Simulation summary

LaRuNAs in P4/nmm, (100) surface, 6.1 Å film; DFT (r2SCAN); nearest-neighbor distance averaged over all atoms 2.112 angstrom; film thickness (nucleus to nucleus) 4.296 angstrom; shortest interatomic distance d_min 1.892 angstrom
Mg₄AgIn₅ in P4/mmm, tetragonal, (110) face, 4.5 Å slab; DFT (r2SCAN); nearest-neighbor distance averaged over all atoms 3.044 angstrom; film thickness (nucleus to nucleus) 2.477 angstrom; shortest interatomic distance d_min 2.883 angstrom
ordered Hf₀.₇₅Ti₀.₂₅S₀.₅Se₁.₅ in C2, monoclinic, nanosheet, 2 monolayers; HSE06+D3; nearest-neighbor distance averaged over all atoms 2.540 angstrom; vertical distance between the top and bottom atoms 9.495 angstrom; average interlayer spacing 6.300 angstrom
InGaSSe in Cm, sheet, 3 layers; r2SCAN+D3(BJ); nearest-neighbor distance averaged over all atoms 2.425 angstrom; vertical distance between the top and bottom atoms 12.74 angstrom; average interlayer spacing 4.838 angstrom
RuRh₂Ga₃ in P3̄m1, trigonal, (101̄0) face, 3.7 Å slab; DFT (r2SCAN); nearest-neighbor distance averaged over all atoms 2.508 angstrom; film thickness (nucleus to nucleus) 2.591 angstrom; shortest interatomic distance d_min 2.476 angstrom
rubidium uranate in I4/mmm, tetragonal, (100) face, 6.5 Å slab; hybrid DFT (HSE06); nearest-neighbor distance averaged over all atoms 2.216 angstrom; film thickness (nucleus to nucleus) 4.451 angstrom; shortest interatomic distance d_min 1.833 angstrom
Hf₂NiZnN in P4/nmm, tetragonal, (101) face, 13.0 Å slab; DFT (r2SCAN); nearest-neighbor distance averaged over all atoms 2.291 angstrom; film thickness (nucleus to nucleus) 12.91 angstrom; shortest interatomic distance d_min 2.047 angstrom
strontium molybdate in Cmcm, orthorhombic, (100) face, 11.4 Å slab; hybrid DFT (HSE06); nearest-neighbor distance averaged over all atoms 1.877 angstrom; film thickness (nucleus to nucleus) 10.25 angstrom; shortest interatomic distance d_min 1.725 angstrom
TaAu5 in P-62m, (10-10) surface, 8.5 Å film; DFT (r2SCAN); nearest-neighbor distance averaged over all atoms 2.731 angstrom; film thickness (nucleus to nucleus) 7.064 angstrom; shortest interatomic distance d_min 2.697 angstrom
SrIrIn₂Ga₂ in Pmma, orthorhombic, (001) face, 14.5 Å slab; DFT (r2SCAN); nearest-neighbor distance averaged over all atoms 2.721 angstrom; film thickness (nucleus to nucleus) 12.80 angstrom; shortest interatomic distance d_min 2.380 angstrom
In2GaTe2Se in I4mm, (100) surface, 6.3 Å film; DFT (r2SCAN); nearest-neighbor distance averaged over all atoms 2.779 angstrom; film thickness (nucleus to nucleus) 4.716 angstrom; shortest interatomic distance d_min 2.651 angstrom
CuSn₂ in Fm3̄m, cubic, (311) face, 9.6 Å slab; DFT (r2SCAN); nearest-neighbor distance averaged over all atoms 2.673 angstrom; film thickness (nucleus to nucleus) 8.361 angstrom; shortest interatomic distance d_min 2.550 angstrom
Mg₆Ga₂N in Fm3̄m, cubic, (111) face, 9.9 Å slab; DFT (r2SCAN); nearest-neighbor distance averaged over all atoms 2.316 angstrom; film thickness (nucleus to nucleus) 7.561 angstrom; shortest interatomic distance d_min 2.111 angstrom
BiAsS₃ in Pnma, orthorhombic, (010) face, 5.7 Å slab; DFT (PBEsol); nearest-neighbor distance averaged over all atoms 2.357 angstrom; film thickness (nucleus to nucleus) 6.149 angstrom; shortest interatomic distance d_min 2.209 angstrom
KNOF2 in Pnma, (100) surface, 3.4 Å film; DFT (r2SCAN); nearest-neighbor distance averaged over all atoms 1.707 angstrom; film thickness (nucleus to nucleus) 2.220 angstrom; shortest interatomic distance d_min 1.134 angstrom
RhGaSb in F-43m, (110) surface, 6.5 Å film; DFT (r2SCAN); nearest-neighbor distance averaged over all atoms 2.589 angstrom; film thickness (nucleus to nucleus) 4.556 angstrom; shortest interatomic distance d_min 2.520 angstrom
NbNiAs, slab cut parallel to the (100) plane, thickness ~9 Å, Ge replacing the outermost As atoms; DFT (PBEsol); nearest-neighbor distance averaged over all atoms 2.415 angstrom; vertical distance between the top and bottom atoms 8.982 angstrom; shortest interatomic distance between a substituted site and the remainder of the film 2.274 angstrom
ZrTi₅C₆ in C2/m, monoclinic, (010) face, 9.3 Å slab; DFT (r2SCAN); nearest-neighbor distance averaged over all atoms 2.082 angstrom; film thickness (nucleus to nucleus) 7.758 angstrom; shortest interatomic distance d_min 2.032 angstrom
VCoAs, slab cut parallel to the (110) plane, ~8 Å thick, indexed on the ordered crystal's axes, outermost Co replaced by Ru; DFT (PBEsol); nearest-neighbor distance averaged over all atoms 2.339 angstrom; vertical distance between the top and bottom atoms 6.263 angstrom; shortest interatomic distance between a substituted site and the remainder of the film 2.309 angstrom
KCaBr3 in R-3, (0001) surface, 14.3 Å film; hybrid DFT (HSE06); nearest-neighbor distance averaged over all atoms 2.963 angstrom; film thickness (nucleus to nucleus) 10.86 angstrom; shortest interatomic distance d_min 2.826 angstrom
MgZr₃Rh₄ in R3̄m, rhombohedral, (112̄0) face, 4.6 Å slab; DFT (r2SCAN); nearest-neighbor distance averaged over all atoms 2.605 angstrom; film thickness (nucleus to nucleus) 2.624 angstrom; shortest interatomic distance d_min 2.525 angstrom
Y5Sc4In4 in I4/m, (101) surface, 8.8 Å film; DFT (r2SCAN); nearest-neighbor distance averaged over all atoms 3.004 angstrom; film thickness (nucleus to nucleus) 7.548 angstrom; shortest interatomic distance d_min 2.851 angstrom
Y₃Sb₂Se in P3̄m1, trigonal, (112̄0) face, 6.4 Å slab; DFT (r2SCAN); nearest-neighbor distance averaged over all atoms 2.936 angstrom; film thickness (nucleus to nucleus) 4.734 angstrom; shortest interatomic distance d_min 2.786 angstrom
NbCo₂Te₃ in P2₁/m, monoclinic, nanosheet, 2 monolayers; rVV10; nearest-neighbor distance averaged over all atoms 2.587 angstrom; vertical distance between the top and bottom atoms 10.91 angstrom; average interlayer spacing 6.979 angstrom